DFT results

| crystal | symmetry | case | theory | remark | ΔE_f [eV] |
|---|---|---|---|---|---|
| tetragonal LiInO2 | - | neutral Li vacancy defect (VLi), lithium-rich environment | r²SCAN | - | 4.7 |
| Ge2SeS | R3m | neutral Ge vacancy defect (VGe), 3a position, fractional coordinates 0, 0, 0, germanium-rich environment | r2SCAN+rVV10 | - | -0.1 |
| zirconium nitride Zr5N6 | C2/m | neutral N vacancy defect (VN), Wyckoff position 8j (0.24, 0.17, 0.24), N-rich limit | r²SCAN | - | 3.7 |
| Sr3ZnPtO6 | R-3c | neutral Pt vacancy, Pt-rich | r²SCAN | - | 4.8 |
| BaHf(PO4)2 | C2/m | neutral Ba vacancy, Ba-rich | r²SCAN | - | 12.0 |
| Sr3Ga2O6 | I4/mmm | neutral O vacancy, site 8g at 0 0.5 0.08, O-rich | r²SCAN | - | 4.7 |
| Ag4CdGe2S7 | Cc | neutral S vacancy defect (VS), 4a position, fractional coordinates 0.16, 0.34, 0.54, sulfur-rich environment | r²SCAN | - | 1.3 |
| Ta3Sn | Pm-3n | neutral Sn vacancy, Sn-rich | r²SCAN | ends as Ta on Sn's site beside a vacancy of Ta | 2.5 |
| In2TeSe | P-6m2 | neutral In vacancy, site 2g at 0 0 0.08, In-rich | r2SCAN+rVV10 | - | 2.0 |
| WSeS | P-3m1 | neutral S vacancy defect (VS), Wyckoff 2d, x = 1/3, y = 2/3, z = 0.82, sulfur-rich growth | r2SCAN+rVV10 | - | 3.6 |
| La3Rh7Zn2 intermetallic | R-3m | neutral Rh vacancy defect (VRh), 18h position, fractional coordinates 0.17, 0.83, 0.25, under rhodium-rich conditions | r²SCAN | - | 1.9 |
| hafnium titanium oxide Hf3TiO8 | P-1 | neutral O vacancy defect (VO), 2i site at (0.44, 0.16, 0.83), O-rich conditions | r²SCAN | - | 5.8 |
| strontium aluminum antimonide Sr3AlSb3 | Cmce | neutral Sr vacancy defect (VSr), 8f site at (0, 0.19, 0.15), Sr-rich conditions | r2SCAN+rVV10 | - | 4.2 |
| Sr2Pd4CuSb3 | P-4m2 | neutral Pd vacancy, site 2g at 0 0.5 0.62, Pd-rich | r²SCAN | - | 1.1 |
| V3Co | Pm-3n | neutral V vacancy, V-rich | r²SCAN | - | 3.3 |
| TiPtGa intermetallic | P63/mmc | neutral Ga vacancy defect (VGa), gallium-rich environment | r²SCAN | - | 2.1 |
| La2Rh7 intermetallic | R-3m | neutral La vacancy defect (VLa), Wyckoff 6c, x = 0, y = 0, z = 0.35, lanthanum-rich | r²SCAN | - | 4.4 |
| strontium tin antimonide SrSn3Sb4 | Pnma | neutral Sr vacancy defect (VSr), strontium-rich environment | r2SCAN+rVV10 | - | 3.6 |
| barium vanadium oxide Ba8V7O22 | C2/m | neutral vanadium vacancy defect (Va_V), 4i site at (0.05, 0, 0.13), V-rich conditions | r2SCAN+U | - | 1.3 |
| titanium vanadium nitride Ti3VN4 | Cmmm | neutral vanadium vacancy defect (Va_V), vanadium-rich environment | r²SCAN | - | 2.1 |
| ruthenium silicide Ru4Si3 | Pnma | neutral Si vacancy defect (VSi), Wyckoff 4c, x = 0.15, y = 0.25, z = 0.97, silicon-rich | r²SCAN | - | 2.1 |
| yttrium scandium oxide YSc3O6 | Ia-3 | neutral O vacancy defect (VO), oxygen-rich environment | r²SCAN | - | 6.9 |
| Bi2(SO4)3 | C2/c | neutral S vacancy, site 8f at 0.19 0.41 0.69, S-rich | r²SCAN | - | 8.2 |
| beta-Y2Si2O7 | C2/m | neutral Si vacancy defect (VSi), silicon-rich environment | r²SCAN | - | 14.5 |
| AgHg2InTe4 | I-42m | neutral In vacancy, In-rich | r2SCAN+rVV10 | - | 2.2 |
| yttrium zinc sulfide Y2ZnS4 | Pnma | neutral Zn vacancy defect (VZn), zinc-rich environment | r²SCAN | - | 4.3 |
| Heusler YPd2Sb | - | neutral Pd vacancy defect (VPd), palladium-rich environment | r²SCAN | Another defect let the crystal relax to a form that is 12 meV per atom lower, so the crystal is unstable at 0 K | 0.0 |
| barium indium oxide Ba11In6O3 | I4/mcm | neutral O vacancy defect (VO), Wyckoff position 8e at (0.25, 0.25, 0.25), O-rich limit | r²SCAN | - | 5.9 |
| RuPS | P21/c | neutral P vacancy defect (VP), phosphorus-rich environment | r²SCAN | - | 3.3 |
| La3Sn5 intermetallic | Cmcm | neutral La vacancy defect (VLa), Wyckoff 4c, x = 0, y = 0.14, z = 0.25, lanthanum-rich | r²SCAN | - | 2.5 |
| In4Sn3O12 | P1 | neutral O vacancy, site 1a at 0.3 0.76 0.55, O-rich | r²SCAN | - | 3.6 |
| YAG (Y3Al5O12) | Ia-3d | neutral Al vacancy, site 24d at 0.38 0 0.25, Al-rich | r²SCAN | - | 12.3 |